Simulation summary

amorphous InGaZnO4 of low density (4.75 g/cm³), Zn atom (neighbours O at 1.89, 1.94, 1.96 and 2.07 Å; nearest metal In at 3.05 Å; 4.71 Å from the defect) at an O vacancy (charge +1; the missing O was bonded to 2 In and 1 Ga; nearest metals Ga at 1.8 Å, In at 2.1 Å, Zn at 3.3 Å, In at 3.5 Å and In at 3.7 Å) | r²SCAN (remark: not checked against measurements; a learned potential made the glass; the isotropic part lacks core polarization; this form is never the stable one in HSE06) | isotropic ⁶⁷Zn hyperfine coupling 12.3 MHz | principal ⁶⁷Zn hyperfine value (smallest in size) 11.4 MHz | principal ⁶⁷Zn hyperfine value (middle in size) 11.6 MHz | principal ⁶⁷Zn hyperfine value (largest in size) 13.7 MHz